PET-MAD corrected by r2SCAN+rVV10, by classical dynamics gives triclinic Ca3F11Ta (space group #2) (element: F, temperature: 800, vacancies: 4) a log10 of the F tracer diffusion coefficient (or its upper bound) at 800 K with 4% F vacancies, from MD with a DFT-corrected potential of -6.64 cm²/s, a log σ_ion (or upper bound) for F from DFT-corrected MLIP MD at T = 800 K and 4% F-site vacancy concentration of -2.03 S/cm and an activation energy for F diffusion with 4% F vacancies from MD with a DFT-corrected potential of 0.21 eV.